First-principles data

When Mo<sub>3</sub>Ta<sub>5</sub> [C2/m, no. 12] is calculated with r2SCAN meta-GGA, the formation energy per atom is -0.16 eV per atom.